Q: What does DFT-LDA give for galena (PbS) (Fm-3m) (remark: doubtful: it includes the strain energy of another functional's geometry)?
A: The formation energy from the elements is -0.59 eV/atom.
In the lab, PbS (Fm-3m) shows a formation enthalpy of -100.4 kJ/mol (298 K).

Task: estimate the PET-OMat-S (machine-learned potential) result for a neutral missing nickel atom in CoNiCu (#107) (supercell size: 27 atoms, reference: pure elements).
Answer: ΔE_f 1.60 eV

Task: estimate the DFT (PBEsol) result for the (110) surface of BeFeNiSi (F-43m) (3.8 Å film) (remark: doubtful).
Answer: surface formation energy 2.55 J m-2

Task: estimate the optB88-vdW result for a (010) slab of Pb₄SnS₃Te₂ (#107) (d_slab = 9.3 Å).
Answer: ionization potential 4.16 eV